DFT results

At the PBE level, Ir/Rh(111) under +1.5% strain at 180 °C shows a d-band centre position Ed of -2.22 eV, an energy change of the most favourable swap with the second atomic layer of -0.03 eV, an adsorption energy per adsorbed CO of -1.92 eV, a ν(M–CO) of atop CO of 521 1/cm and a C–O stretching mode of atop-bound CO of 2045 1/cm.
According to DFT-HSE06, Li8HgCd3Cl16 (space group Pm) has a computed smallest direct gap of 3.24 eV.
According to DFT-r2SCAN, hydrogen in an interstitial position (H(i)) in TbScP2 (space group R-3m) (remark: 4f moments left out) has a single-atom hydrogen binding energy in the host of -0.70 eV, a ΔV on adding one H atom of 1.2 Å3 and a Δμ_tot of the cell upon incorporation of a single H atom of 0.00 μ_B.
According to r2SCAN+rVV10, Bi2ThO5 (space group R-3m) has a ρ of 10.14 g/cc, an energy above the lowest-energy combination of other phases of 75 meV/atom and an E_coh per atom of 5.57 eV atom⁻¹.
At the DFT-r2SCAN level, ZrNiAl-type TbPdAl (remark: 4f moments left out) shows a net magnetization of 0.00 μB per atom.
At the DFT-PBE level, the LuIn(111) surface (space group P4/mmm) shows an electron work function of 3.33 eV.
According to r2SCAN+rVV10, NaZr2Pt3 (space group Cmcm) (without spin polarization) has an enthalpy of formation of -0.83 eV atom⁻¹.
At the DFT-r2SCAN level, Rh2InSn2 (space group P-3m1) shows an enthalpy of formation of -0.46 eV atom⁻¹.
At the DFT-PBE level, BaOsSi (space group P4/nmm) shows a net magnetization of 0.00 μB per atom.
According to DFT-PBE, the BaAu(210) surface (space group Fm-3m) has an electron work function of 2.49 eV.
At the DFT-r2SCAN level, ScNi3Ru3P4 (space group Pm) shows an enthalpy of formation of -0.79 eV atom⁻¹.
According to DFT-r2SCAN, GaSbO4 (space group I41md) has a net magnetization of 0.00 μB per atom.
According to r2SCAN+rVV10, the cotunnite-type CaH2(011) surface (space group Pnma) has a surface energy γ of 0.80 J/m^2.
According to DFT-r2SCAN, Ca6GaAsO2 (space group Fm-3m) has a net magnetization of 0.00 μB per atom.
According to DFT-r2SCAN, the Mg4PdPt4(107) surface (space group I4/mmm) has an electron work function of 4.37 eV.
At the DFT-r2SCAN level, SrSiF6 (space group R-3) shows an enthalpy of formation of -3.78 eV atom⁻¹.